Computed values

monoclinic K2ZnTe2 in C2/c, neutral K vacancy (V_K), 30-atom cell, from the pure elements by r2SCAN+D4+SOC (remark: doubtful: it includes the strain energy of another functional's geometry) → defect formation enthalpy ΔH_f 3.0 eV
trigonal CdZn3S3Se in P3m1, neutral S vacancy (V_S) (next to 3 Cd and 1 Zn), 32-atom cell, from the pure elements by GGA-PBEsol → defect formation enthalpy ΔH_f 2.2 eV
tetragonal Zr5C2N3 in I4/mmm, neutral N vacancy (V_N) (site 1 of 2), 50-atom cell, from the pure elements by GGA-PBEsol → defect formation enthalpy ΔH_f 3.4 eV
cubic cadmium polonide in F-43m, neutral Cd self-interstitial (Cd_i), 32-atom cell, Cd-rich by MS1 (remark: doubtful: it includes the strain energy of another functional's geometry) → defect formation enthalpy ΔH_f 1.3 eV
CoNiAl6 in R3m, neutral Al-on-Ni antisite, 32-atom cell, from the pure elements by r²SCAN (remark: doubtful: it includes the strain energy of another functional's geometry) → defect formation enthalpy ΔH_f -0.8 eV
trigonal Cs2PdTeO6 in P-3m1, neutral Cs vacancy (V_Cs), 30-atom cell, from the pure elements by r²SCAN → defect formation enthalpy ΔH_f 5.8 eV
monoclinic MgY3Ni8 in Cm, neutral Y vacancy (V_Y) (next to 3 Mg, 12 Ni and 1 Y), 36-atom cell, from the pure elements by PET-OMat-S (machine-learned potential) → defect formation enthalpy ΔH_f 2.2 eV
tetragonal MoPt9In2 in P4/mmm, neutral Pt vacancy (V_Pt) (site 2 of 4), 24-atom cell, from the pure elements by GGA-PBEsol → defect formation enthalpy ΔH_f 0.8 eV
Ba3Sr2Sb3 in P63/mcm, neutral Ba-on-Sr antisite, 32-atom cell, from the pure elements by MACE-MPA-0 (machine-learned potential) → defect formation enthalpy ΔH_f 0.0 eV
hexagonal HfNb2AlC2 in P6_3/mmc, neutral O in an interstitial position (O_i), 48-atom cell, from the pure elements by HSE (remark: doubtful: it includes the strain energy of another functional's geometry) → defect formation enthalpy ΔH_f -2.1 eV
MgSc2Zn in P4/mmm, neutral Sc-on-Mg antisite, 32-atom cell, from the pure elements by r2SCAN+D3(BJ) → defect formation enthalpy ΔH_f 0.7 eV
trigonal ZrCo3Ni3Ge6 in P31m, neutral Ni vacancy (V_Ni), 39-atom cell, from the pure elements by GGA-PBEsol → defect formation enthalpy ΔH_f 1.0 eV
tetragonal Y2RhAl8 in P4/mmm, neutral Al vacancy (V_Al) (site 1 of 3), 33-atom cell, from the pure elements by r²SCAN → defect formation enthalpy ΔH_f 1.4 eV
In7GaP4As4 in R3m, neutral P interstitial, 48-atom cell, from the pure elements by r2SCAN+D3(BJ) → defect formation enthalpy ΔH_f 2.6 eV
monoclinic AuBiO2 in C2/m, neutral Bi vacancy (V_Bi), 32-atom cell, from the pure elements by HSE (remark: doubtful: it includes the strain energy of another functional's geometry) → defect formation enthalpy ΔH_f 4.8 eV
tetragonal Na2AgCl3 in I4/mmm, neutral Na vacancy (V_Na), 30-atom cell, from the pure elements by r2SCAN+D4 (remark: doubtful: it includes the strain energy of another functional's geometry) → defect formation enthalpy ΔH_f 4.0 eV
tetragonal Ir6InAl in P4/mmm, neutral Ir on the Al site (Ir_Al), 32-atom cell, from the pure elements by PET-OMat-S (machine-learned potential) → defect formation enthalpy ΔH_f 0.8 eV
Zr2Ti5NiSi8 in Pm, neutral Zr vacancy (5-fold site), 32-atom cell, from the pure elements by GAM (remark: doubtful: it includes the strain energy of another functional's geometry) → defect formation enthalpy ΔH_f 5.7 eV
monoclinic ZrTiAu6 in C2/m, neutral Au vacancy (V_Au) (next to 8 Au, 3 Ti and 1 Zr), 32-atom cell, from the pure elements by GGA-PBEsol → defect formation enthalpy ΔH_f 1.4 eV
monoclinic Be2Cd2Zn3S7 in Cm, neutral Be vacancy (V_Be) (site 1 of 2), 42-atom cell, from the pure elements by r²SCAN → defect formation enthalpy ΔH_f 4.7 eV
HfZrSn in Pnma, neutral Hf-on-Sn antisite, 24-atom cell, from the pure elements by HSE (remark: doubtful: it includes the strain energy of another functional's geometry) → defect formation enthalpy ΔH_f 1.7 eV
monoclinic Ba5LaO6 in C2/m, neutral Ba vacancy (V_Ba) (site 1 of 3), 36-atom cell, from the pure elements by MACE-MPA-0 (machine-learned potential) → defect formation enthalpy ΔH_f 0.8 eV
orthorhombic AlSi2O6 in C222, neutral Al on the Si site (Al_Si), 36-atom cell, from the pure elements by GGA-PBEsol → defect formation enthalpy ΔH_f 2.9 eV
tetragonal La4Cu3Bi8 in P-4m2, neutral Cu vacancy (V_Cu) (site 1 of 3), 30-atom cell, from the pure elements by DFT-LDA (remark: doubtful: it includes the strain energy of another functional's geometry) → defect formation enthalpy ΔH_f -0.1 eV
Mg3LaRh8 in Cm, neutral Mg-on-Rh antisite (site 4 of 4), 36-atom cell, from the pure elements by GGA-PBEsol → defect formation enthalpy ΔH_f -0.3 eV
hexagonal Y3Ir2In4 in P-6, neutral Y vacancy (V_Y), 27-atom cell, from the pure elements by MACE-MPA-0 (machine-learned potential) → defect formation enthalpy ΔH_f 3.0 eV
orthorhombic Sc6InGa5 in Immm, neutral Sc on the Ga site (Sc_Ga) (site 1 of 3), 24-atom cell, from the pure elements by r²SCAN → defect formation enthalpy ΔH_f 0.8 eV
tetragonal Au5AgGa in P4/mmm, neutral Au vacancy (V_Au) (12-fold site), 28-atom cell, from the pure elements by r2SCAN+SOC (remark: doubtful: it includes the strain energy of another functional's geometry) → defect formation enthalpy ΔH_f 0.7 eV
cubic Cu6InO8Cl in Fm-3m, neutral He in an interstitial position (He_i), 32-atom cell, from the pure elements by HSE (remark: doubtful: it includes the strain energy of another functional's geometry) → defect formation enthalpy ΔH_f 1.0 eV
tetragonal Sr2Ag4In3Al in P-4m2, neutral Sr vacancy (V_Sr), 30-atom cell, from the pure elements by vdW-DF-cx (remark: doubtful: it includes the strain energy of another functional's geometry) → defect formation enthalpy ΔH_f 3.5 eV
trigonal Zr6SiSb2 in P31m, neutral Si on the Sb site (Si_Sb), 27-atom cell, from the pure elements by PET-OMAD-S (machine-learned potential) → defect formation enthalpy ΔH_f 0.2 eV
orthorhombic La4SSe5 in Immm, neutral La vacancy (V_La) (next to 6 Se), 30-atom cell, from the pure elements by r²SCAN → defect formation enthalpy ΔH_f 9.4 eV